First-principles data

When zirconium silicon telluride in P4/nmm is calculated with rev-vdW-DF2, the ρ is 6.28 g/cm3, the E_hull (compound itself excluded from the hull) is -48 meV per atom and the electronic DOS g(EF) is 0.16 per eV per atom. In the lab, ZrSiTe (P4/nmm) shows a density of 6.309 g/cm³ (tetragonal, X-ray density from lattice parameters).

When Sr2GeS4 in Ama2 is calculated with HSE06 hybrid DFT, the theoretical band gap is 3.77 eV.